{"formula": "CoPO4", "sg": "P21/c", "xc": "r2SCAN+U shifted to the HSE06 gap", "n(589 nm) at 8° from c": 1.84, "refractive index n_b at 589 nm": 1.88, "principal refractive index at 589 nm (axis close to the bc-plane normal)": 1.98}
{"formula": "NaZrBr4", "sg": "P2/m, monoclinic", "xc": "r2SCAN+rVV10 shifted to the HSE06 gap", "refractive index at 589 nm in a direction 20° from the a axis": 1.91, "n(589 nm) at 23° from c": 2.01, "refractive index n_b at 589 nm": 2.97}
{"formula": "KAgCo2Cl6", "sg": "C2/c, monoclinic", "xc": "r2SCAN+U+rVV10 shifted to the HSE06 gap", "n(589 nm) at 6° from c": 1.77, "refractive index n_b at 589 nm": 1.79, "principal refractive index at 589 nm (axis close to the bc-plane normal)": 1.83}
{"formula": "Ra2Ca2Bi2S", "sg": "I4/mmm", "xc": "r2SCAN+rVV10 shifted to the HSE06 gap", "RI at 589 nm (polarization ⊥ c)": 3.76, "refractive index at 589 nm for light polarized along c": 3.79}
{"formula": "ScAm(BO3)2", "sg": "R-3, rhombohedral", "xc": "r2SCAN shifted to the HSE06 gap", "RI at 589 nm (polarization ⊥ c)": 1.84, "refractive index at 589 nm for light polarized along c": 1.78}
{"formula": "PbWF5", "sg": "C2/c, monoclinic", "xc": "r2SCAN+U shifted to the HSE06 gap", "n(589 nm) at 14° from c": 1.70, "refractive index at 589 nm for light polarized at 6° to b": 1.70, "refractive index at 589 nm in a direction 34° from the a axis": 1.73}
{"formula": "RbBaYCl6", "sg": "P-31c, trigonal", "xc": "r2SCAN+rVV10 shifted to the HSE06 gap", "RI at 589 nm (polarization ⊥ c)": 1.65, "refractive index at 589 nm for light polarized along c": 1.62}
{"formula": "GdY3Fe4O12", "sg": "Pm, monoclinic", "xc": "r2SCAN+U shifted to the HSE06 gap", "refractive index n_b at 589 nm": 2.24, "RI at 589 nm (along a)": 2.27, "refractive index at 589 nm for light polarized along c": 2.29}